DFT results

formula, space group, system, method, remark, surface energy per unit area [J/m^2]
Ag2PdO2 (110) surface, "C2/m, No. 12", 5.6 Å thin film, r2SCAN+rVV10, doubtful: it includes the strain energy of another functional's geometry, 1.56
U2SbAsSe2, P21/m, "(010) surface, 6.0 Å film", DFT (r2SCAN), -, 1.01
Cd4HgS4Se (010) surface, "Cm, No. 8", 8.3 Å thin film, PET-MAD-S 1.6+D3(BJ) (machine-learned potential), -, 0.50
PdGa3 (100) surface, "Cmcm, No. 63", 5.1 Å thin film, r2SCAN+SOC, doubtful: it includes the strain energy of another functional's geometry, 0.89
zinc diphosphide (100) surface, "Pna2_1, No. 33", 18.4 Å thin film, WC, doubtful: it includes the strain energy of another functional's geometry, 0.64
Ga4AlAs3Sb2 (11-20) surface, "R3m, No. 160", 8.3 Å thin film, PET-OMat-S (machine-learned potential), -, 0.46
BeCdSe2 (010) surface, "Pmc2_1, No. 26", 20.9 Å thin film, PBEsol+D3, doubtful: it includes the strain energy of another functional's geometry, 0.67
VCrMnSi (110) surface, "F-43m, No. 216", 4.0 Å thin film, DFT (r2SCAN), doubtful, 2.20
Sc2GeTe (11-20) surface, "R3m, No. 160", 5.9 Å thin film, hybrid DFT (HSE06), doubtful: it includes the strain energy of another functional's geometry, 1.20
Ti2Ta (10-11) surface, "P6/mmm, No. 191", 9.1 Å thin film, r2SCAN+SOC, doubtful: it includes the strain energy of another functional's geometry, 2.26
ZrV2Ga4 (101) surface, "I4/mmm, No. 139", 8.0 Å thin film, DFT-LDA, doubtful: it includes the strain energy of another functional's geometry, 1.86
YScAs (100) surface, "P4/nmm, No. 129", 8.1 Å thin film, MS-PBEl, doubtful: it includes the strain energy of another functional's geometry, 1.14
Sr2Ti2Bi2OF2 (100) surface, "I4/mmm, No. 139", 8.1 Å thin film, r2SCAN+SOC, -, 0.89
Rb2PdO2 (010) surface, "Cmc2_1, No. 36", 11.2 Å thin film, WC, doubtful: it includes the strain energy of another functional's geometry, 0.65
TiV3 (001) surface, "P4/nmm, No. 129", 12.5 Å thin film, vdW-DF-C09, doubtful: it includes the strain energy of another functional's geometry, 1.85
ScBi2S4Cl (010) surface, "C2/m, No. 12", 9.8 Å thin film, SOGGA, doubtful: it includes the strain energy of another functional's geometry, 0.67